First-principles data

According to r2SCAN+rVV10, monoclinic C5H5AgO4 (space group P21, monoclinic) has a me* along b of 5.3 m₀, an electron effective mass m* along a direction tilted 13° from the reciprocal axis a* of 9.6 m₀ and an electron effective mass at 13° from the c axis of 14 m₀.

According to r2SCAN+rVV10, KPrSiSe4 (space group P21) has a me* along b of 0.69 m₀, an a-axis electron effective mass of 1.0 m₀ and an effective electron mass along c* of 8.4 m₀.